DFT results

GaAl$_{3}$N$_{3}$P (space group #38) by HISS (remark: without LO-TO splitting) -> highest zone-center phonon 640 cm⁻¹
Cr3MnGa2 (space group P4mm) by HSE03 (remark: without LO-TO splitting) -> highest zone-center phonon 425 cm⁻¹